Calculated properties

[HSE06] 2H-WSe2 (space group P63/mmc), Mo on W's site next to P on Se's site: association energy (energy cost of separating the pair) for Fermi level at the valence band maximum = -0.01 eV, association energy (energy cost of separating the pair) for Fermi level in the middle of the gap = 0.00 eV, association energy (energy cost of separating the pair) for Fermi level at the conduction band minimum = 0.00 eV, association energy (energy cost of separating the pair) for neutral defects = -0.01 eV
[r²SCAN] wurtzite GaN (space group P63mc), C on N's site next to a vacancy of Ga (remark: C_N–v_Ga(+2) can rearrange into a lower defect; C_N–v_Ga can rearrange into a lower defect): association energy (energy cost of separating the pair) for C(N)[+1] + Va(Ga)[+1] → (C(N)-Va(Ga))[+2] = 4.26 eV
[HSE06] zinc-blende CdTe (space group F-43m), In on Cd's site next to P on Te's site (remark: the host may rearrange around P_Te(+1)): association energy (energy cost of separating the pair) for Fermi level at the valence band maximum = 0.31 eV
[HSE06] alpha-quartz silica, Zr(Si)–C(O) (remark: C_O–Zr_Si(+2) may not be converged): association energy (energy cost of separating the pair) for C(O)[+2] + Zr(Si)[0] → (C(O)-Zr(Si))[+2] = 1.20 eV